Simulation summary

transition-state theory on r²SCAN+rVV10 (no better than guessing on published processes) predicts that the initial uptake of bis(cyclopentadienyl)ruthenium after the inhibitor butanethiol (100 Pa; a layer with a one-molecule gap in each cell wherever it stays) on bare Cu(111) surface versus a methylated amorphous SiO2 surface used to model SiOCH, with 2.8 Si-CH3 and 1.4 OH per nm² (precursor pressure at the surface 10 Pa) (remark: this method missed its lab check on sticking probabilities; first steps on ideal surfaces, not a film's selectivity; one patch of a glass that a learned potential made; the slab may have a lower form; this approach missed its lab check on selectivity; uptake on Cu(111) is rough; uptake on SiOCH may be too low) has a lg of the substrate-to-substrate uptake rate ratio, Cu(111) divided by SiOCH, T = 150 °C of -0.1 and a lg of the substrate-to-substrate uptake rate ratio, Cu(111) divided by SiOCH, T = 250 °C of -0.8.